When gaseous SbCl2(NEtMe)⁺ (doublet, cation of: dichloro(ethylmethylamido)antimony) is calculated with ωB97X-D3(BJ) (remark: the ion is at best metastable), the distance from the Sb centre to the nearest ligand Cl atom is 2.289 Å, the largest Sb–Cl separation between centre and ligand is 2.297 Å, the Sb–N interatomic distance is 2.174 Å, the θ(Cl–Sb–Cl) is 98 degrees, the narrowest Cl–Sb–N angle is 87 degrees and the maximum Cl-Sb-N angle is 93 degrees.